First-principles data

| Compound | Symmetry | Theory | Result |
|---|---|---|---|
| Ni2FeSbO6 | R3 | r²SCAN+U | rms displacement of O along c at 298 K 0.072 angstrom; √⟨u_⊥c²⟩ of O at 298 K 0.067 angstrom |
| tetragonal Dy5Ni2Sb | I4/mcm | r2SCAN | rms displacement of Dy along c at 298 K 0.104 angstrom; √⟨u_⊥c²⟩ of Dy at 298 K 0.124 angstrom; rms displacement of Ni along c at 298 K 0.107 angstrom; √⟨u_⊥c²⟩ of Ni at 298 K 0.120 angstrom; rms displacement of Sb along c at 298 K 0.088 angstrom; √⟨u_⊥c²⟩ of Sb at 298 K 0.100 angstrom |
| cryolite-type sodium aluminum hexahydride | - | r2SCAN | RMS atomic displacement (Na, a axis, 298 K) 0.144 angstrom; rms displacement u_rms of Na along [010] at T = 298 K 0.140 angstrom; rms displacement of Na along c at 298 K 0.150 angstrom; RMS atomic displacement (Al, a axis, 298 K) 0.101 angstrom; rms displacement u_rms of Al along [010] at T = 298 K 0.101 angstrom; rms displacement of Al along c at 298 K 0.100 angstrom |
| triclinic Ga2O(PO4) | P-1 | r2SCAN | RMS atomic displacement (Ga, a axis, 298 K) 0.071 angstrom; rms displacement u_rms of Ga along [010] at T = 298 K 0.093 angstrom; rms displacement of Ga along c at 298 K 0.077 angstrom; RMS atomic displacement (P, a axis, 298 K) 0.061 angstrom; rms displacement u_rms of P along [010] at T = 298 K 0.063 angstrom; rms displacement of P along c at 298 K 0.059 angstrom |
| Li2B3O4F3 | P212121 | r2SCAN | RMS atomic displacement (Li, a axis, 298 K) 0.142 angstrom; rms displacement u_rms of Li along [010] at T = 298 K 0.141 angstrom; rms displacement of Li along c at 298 K 0.121 angstrom; RMS atomic displacement (B, a axis, 298 K) 0.128 angstrom; rms displacement u_rms of B along [010] at T = 298 K 0.089 angstrom; rms displacement of B along c at 298 K 0.095 angstrom |
| orthorhombic BaCaMgP2 | Cmc21 | r²SCAN+rVV10 | RMS atomic displacement (Mg, a axis, 298 K) 0.088 angstrom; rms displacement u_rms of Mg along [010] at T = 298 K 0.093 angstrom; rms displacement of Mg along c at 298 K 0.109 angstrom; RMS atomic displacement (P, a axis, 298 K) 0.084 angstrom; rms displacement u_rms of P along [010] at T = 298 K 0.091 angstrom; rms displacement of P along c at 298 K 0.103 angstrom |
| monoclinic Sc2GeO5 | C2/c | r2SCAN | RMS atomic displacement (O, a axis, 298 K) 0.085 angstrom; rms displacement u_rms of O along [010] at T = 298 K 0.079 angstrom; rms displacement of O along c at 298 K 0.077 angstrom |
| Y6CrSi2S14 | P1 | r2SCAN | RMS atomic displacement (Si, a axis, 298 K) 0.072 angstrom; rms displacement u_rms of Si along [010] at T = 298 K 0.083 angstrom; rms displacement of Si along c at 298 K 0.084 angstrom; RMS atomic displacement (S, a axis, 298 K) 0.090 angstrom; rms displacement u_rms of S along [010] at T = 298 K 0.087 angstrom; rms displacement of S along c at 298 K 0.088 angstrom |
| rhombohedral Al3O3(PO4) | R3m | r2SCAN | rms displacement of Al along c at 298 K 0.059 angstrom; √⟨u_⊥c²⟩ of Al at 298 K 0.061 angstrom; rms displacement of P along c at 298 K 0.049 angstrom; √⟨u_⊥c²⟩ of P at 298 K 0.062 angstrom; rms displacement of O along c at 298 K 0.077 angstrom; √⟨u_⊥c²⟩ of O at 298 K 0.080 angstrom |
| BaSiO3 | P212121 | r2SCAN | RMS atomic displacement (O, a axis, 298 K) 0.101 angstrom; rms displacement u_rms of O along [010] at T = 298 K 0.122 angstrom; rms displacement of O along c at 298 K 0.134 angstrom |
| orthorhombic MgMnTiS4 | Imma | r2SCAN | RMS atomic displacement (Ti, a axis, 298 K) 0.118 angstrom; rms displacement u_rms of Ti along [010] at T = 298 K 0.119 angstrom; rms displacement of Ti along c at 298 K 0.106 angstrom; RMS atomic displacement (S, a axis, 298 K) 0.098 angstrom; rms displacement u_rms of S along [010] at T = 298 K 0.104 angstrom; rms displacement of S along c at 298 K 0.101 angstrom |
| triclinic Ba2Ru7O18 | P-1 | r2SCAN | RMS atomic displacement (Ba, a axis, 298 K) 0.083 angstrom; rms displacement u_rms of Ba along [010] at T = 298 K 0.087 angstrom; rms displacement of Ba along c at 298 K 0.099 angstrom; RMS atomic displacement (Ru, a axis, 298 K) 0.056 angstrom; rms displacement u_rms of Ru along [010] at T = 298 K 0.056 angstrom; rms displacement of Ru along c at 298 K 0.057 angstrom |
| orthorhombic rubidium chromate (Rb2CrO4) | Pnma | r2SCAN | RMS atomic displacement (Rb, a axis, 298 K) 0.134 angstrom; rms displacement u_rms of Rb along [010] at T = 298 K 0.149 angstrom; rms displacement of Rb along c at 298 K 0.146 angstrom; RMS atomic displacement (Cr, a axis, 298 K) 0.109 angstrom; rms displacement u_rms of Cr along [010] at T = 298 K 0.117 angstrom; rms displacement of Cr along c at 298 K 0.112 angstrom |
| rutile iron(II) fluoride | P42/mnm | r²SCAN+U | rms displacement of Fe along c at 298 K 0.079 angstrom; √⟨u_⊥c²⟩ of Fe at 298 K 0.087 angstrom; rms displacement of F along c at 298 K 0.095 angstrom; √⟨u_⊥c²⟩ of F at 298 K 0.119 angstrom |
| hexagonal CaAgSb | P63mc | r²SCAN+rVV10 | rms displacement of Ca along c at 298 K 0.098 angstrom; √⟨u_⊥c²⟩ of Ca at 298 K 0.111 angstrom; rms displacement of Ag along c at 298 K 0.166 angstrom; √⟨u_⊥c²⟩ of Ag at 298 K 0.107 angstrom; rms displacement of Sb along c at 298 K 0.098 angstrom; √⟨u_⊥c²⟩ of Sb at 298 K 0.089 angstrom |
| tetragonal dicobalt boride (Co2B) | I4/mcm | r2SCAN | rms displacement of Co along c at 298 K 0.057 angstrom; √⟨u_⊥c²⟩ of Co at 298 K 0.059 angstrom; rms displacement of B along c at 298 K 0.091 angstrom; √⟨u_⊥c²⟩ of B at 298 K 0.068 angstrom |
| rhombohedral SrZn(SO4)2 | R-3 | r2SCAN | rms displacement of Sr along c at 298 K 0.117 angstrom; √⟨u_⊥c²⟩ of Sr at 298 K 0.100 angstrom; rms displacement of Zn along c at 298 K 0.093 angstrom; √⟨u_⊥c²⟩ of Zn at 298 K 0.089 angstrom; rms displacement of S along c at 298 K 0.084 angstrom; √⟨u_⊥c²⟩ of S at 298 K 0.074 angstrom |
| 9R-cesium nickel fluoride | - | r²SCAN+U | rms displacement of Cs along c at 298 K 0.125 angstrom; √⟨u_⊥c²⟩ of Cs at 298 K 0.110 angstrom; rms displacement of Ni along c at 298 K 0.079 angstrom; √⟨u_⊥c²⟩ of Ni at 298 K 0.091 angstrom; rms displacement of F along c at 298 K 0.107 angstrom; √⟨u_⊥c²⟩ of F at 298 K 0.113 angstrom |
| monoclinic ZrVO4F | C2/m | r2SCAN | RMS atomic displacement (Zr, a axis, 298 K) 0.069 angstrom; rms displacement u_rms of Zr along [010] at T = 298 K 0.069 angstrom; rms displacement of Zr along c at 298 K 0.076 angstrom; RMS atomic displacement (V, a axis, 298 K) 0.067 angstrom; rms displacement u_rms of V along [010] at T = 298 K 0.072 angstrom; rms displacement of V along c at 298 K 0.065 angstrom |
| monoclinic HfZrS4 | C2/m | r²SCAN+rVV10 | RMS atomic displacement (Hf, a axis, 298 K) 0.122 angstrom; rms displacement u_rms of Hf along [010] at T = 298 K 0.078 angstrom; rms displacement of Hf along c at 298 K 0.081 angstrom; RMS atomic displacement (Zr, a axis, 298 K) 0.135 angstrom; rms displacement u_rms of Zr along [010] at T = 298 K 0.078 angstrom; rms displacement of Zr along c at 298 K 0.083 angstrom |
| rhombohedral NiPt(BO3)2 | R-3 | r²SCAN+U | rms displacement of Ni along c at 298 K 0.065 angstrom; √⟨u_⊥c²⟩ of Ni at 298 K 0.059 angstrom; rms displacement of Pt along c at 298 K 0.052 angstrom; √⟨u_⊥c²⟩ of Pt at 298 K 0.043 angstrom; rms displacement of B along c at 298 K 0.071 angstrom; √⟨u_⊥c²⟩ of B at 298 K 0.058 angstrom |
| BaSc2(P2O7)2 | P-1 | r2SCAN | RMS atomic displacement (Ba, a axis, 298 K) 0.136 angstrom; rms displacement u_rms of Ba along [010] at T = 298 K 0.106 angstrom; rms displacement of Ba along c at 298 K 0.137 angstrom; RMS atomic displacement (Sc, a axis, 298 K) 0.074 angstrom; rms displacement u_rms of Sc along [010] at T = 298 K 0.069 angstrom; rms displacement of Sc along c at 298 K 0.079 angstrom |
| rhombohedral bismuth ferrite | - | r²SCAN+U | rms displacement of Bi along c at 298 K 0.078 angstrom; √⟨u_⊥c²⟩ of Bi at 298 K 0.088 angstrom; rms displacement of Fe along c at 298 K 0.076 angstrom; √⟨u_⊥c²⟩ of Fe at 298 K 0.073 angstrom; rms displacement of O along c at 298 K 0.089 angstrom; √⟨u_⊥c²⟩ of O at 298 K 0.090 angstrom |
| hexagonal La3MnFeS7 | P63 | r2SCAN | rms displacement of La along c at 298 K 0.105 angstrom; √⟨u_⊥c²⟩ of La at 298 K 0.090 angstrom; rms displacement of Mn along c at 298 K 0.097 angstrom; √⟨u_⊥c²⟩ of Mn at 298 K 0.104 angstrom; rms displacement of Fe along c at 298 K 0.084 angstrom; √⟨u_⊥c²⟩ of Fe at 298 K 0.098 angstrom |
| M'-type gadolinium tantalate | - | r2SCAN | RMS atomic displacement (Gd, a axis, 298 K) 0.063 angstrom; rms displacement u_rms of Gd along [010] at T = 298 K 0.064 angstrom; rms displacement of Gd along c at 298 K 0.062 angstrom; RMS atomic displacement (Ta, a axis, 298 K) 0.058 angstrom; rms displacement u_rms of Ta along [010] at T = 298 K 0.059 angstrom; rms displacement of Ta along c at 298 K 0.052 angstrom |
| tetragonal Cr3B2 | P4/mbm | r2SCAN | rms displacement of Cr along c at 298 K 0.050 angstrom; √⟨u_⊥c²⟩ of Cr at 298 K 0.051 angstrom; rms displacement of B along c at 298 K 0.061 angstrom; √⟨u_⊥c²⟩ of B at 298 K 0.060 angstrom |
| tetragonal lanthanum nickel borocarbide (LaNi2B2C) | I4/mmm | r2SCAN | rms displacement of C along c at 298 K 0.076 angstrom; √⟨u_⊥c²⟩ of C at 298 K 0.077 angstrom |
| rhombohedral La2ZnFeO6 | R-3 | r²SCAN+U | rms displacement of O along c at 298 K 0.123 angstrom; √⟨u_⊥c²⟩ of O at 298 K 0.106 angstrom |
| monoclinic magnesium tetrachloroaluminate (MgAl2Cl8) | C2/c | r²SCAN+rVV10 | RMS atomic displacement (Mg, a axis, 298 K) 0.154 angstrom; rms displacement u_rms of Mg along [010] at T = 298 K 0.166 angstrom; rms displacement of Mg along c at 298 K 0.124 angstrom; RMS atomic displacement (Al, a axis, 298 K) 0.146 angstrom; rms displacement u_rms of Al along [010] at T = 298 K 0.162 angstrom; rms displacement of Al along c at 298 K 0.125 angstrom |
| orthorhombic Ba2OTe | Cmcm | r²SCAN+rVV10 | RMS atomic displacement (Ba, a axis, 298 K) 0.109 angstrom; rms displacement u_rms of Ba along [010] at T = 298 K 0.116 angstrom; rms displacement of Ba along c at 298 K 0.136 angstrom; RMS atomic displacement (O, a axis, 298 K) 0.111 angstrom; rms displacement u_rms of O along [010] at T = 298 K 0.114 angstrom; rms displacement of O along c at 298 K 0.119 angstrom |
| Pb2(C2O4)Cl2 | C2/m | r2SCAN | RMS atomic displacement (O, a axis, 298 K) 0.138 angstrom; rms displacement u_rms of O along [010] at T = 298 K 0.112 angstrom; rms displacement of O along c at 298 K 0.112 angstrom; RMS atomic displacement (Cl, a axis, 298 K) 0.139 angstrom; rms displacement u_rms of Cl along [010] at T = 298 K 0.141 angstrom; rms displacement of Cl along c at 298 K 0.124 angstrom |
| Sc2Te3 | R-3 | r²SCAN+rVV10 | rms displacement of Sc along c at 298 K 0.099 angstrom; √⟨u_⊥c²⟩ of Sc at 298 K 0.101 angstrom; rms displacement of Te along c at 298 K 0.100 angstrom; √⟨u_⊥c²⟩ of Te at 298 K 0.097 angstrom |